Simulation summary

TaNi₅ [Cmmm], -0.75% biaxial strain in the (001) plane; r²SCAN+rVV10; average volume per atom 11.3 Å³ per atom